Within harmonic transition-state theory on rev-vdW-DF2, the CH3CH2CH3* → CH3CH2CH2* + H* step on Al-terminated D0₂₃-ZrAl3(110) (remark: this method missed its lab check on barriers) is found to have a log10(k_1/s⁻¹), forward step, T = 200 °C of -1.1, a log10(k_1/s⁻¹), forward step, T = 300 °C of 1.1, a log10(k_1/s⁻¹), forward step, T = 400 °C of 2.7, a log10 k_b (s⁻¹ per site, unit coverages) at 300 °C of 2.6 and a log10 of the reactive uptake coefficient per gas-surface collision at T = 300 °C of -11.6.

Within harmonic transition-state theory on optB88-vdW//rev-vdW-DF2, the reaction SiCl3CH3* → SiCl2CH3* + Cl* on Ni/Si-terminated NiSi(010) (axes b < a < c) (remark: the same calculation in rev-vdW-DF2 missed its lab check on barriers) is found to have a log10(k_1/s⁻¹), forward step, T = 200 °C of 2.9, a log10(k_1/s⁻¹), forward step, T = 300 °C of 4.5, a log10(k_1/s⁻¹), forward step, T = 400 °C of 5.6, a log10 k_b (s⁻¹ per site, unit coverages) at 300 °C of -4.4 and a log10 of the reactive uptake coefficient per gas-surface collision at T = 300 °C of -7.2.

the bond scission of adsorbed CHOH that gives COH* and H* on rhodium (100) was studied in harmonic transition-state theory on r2SCAN+rVV10//rev-vdW-DF2 (remark: the same calculation in rev-vdW-DF2 missed its lab check on barriers), where its log10(k_1/s⁻¹), forward step, T = 200 °C equals 12.7, its log10(k_1/s⁻¹), forward step, T = 300 °C equals 12.7, its log10(k_1/s⁻¹), forward step, T = 400 °C equals 12.8 and its log10 k_b (s⁻¹ per site, unit coverages) at 300 °C equals 3.4.

Within harmonic transition-state theory on optB88-vdW//rev-vdW-DF2, the reaction Ru(MeCp)2* + O* → Ru(cyclo[C(CH2)CHCHCHCH])(MeCp)* + OH* on Ru(0001) precovered with 7.5 O per nm² (1.59 nm² cell) (remark: the same calculation in rev-vdW-DF2 missed its lab check on clean surfaces' barriers; may be too fast, as any rise to the separated fragments isn't counted) is found to have a lg(k_f/s⁻¹) at 200 °C, site-normalised, unit coverages of -1.9, a lg(k_f/s⁻¹) at 300 °C, site-normalised, unit coverages of 0.8 and a lg(k_f/s⁻¹) at 400 °C, site-normalised, unit coverages of 2.7.